{"formula": "ScCoRuSi", "sg": "F-43m", "case": "compare: mixture", "xc": "RPBE", "V_RPBE [A^3/atom]": 13.70, "ΔEf (RPBE) [eV atom⁻¹]": -0.597}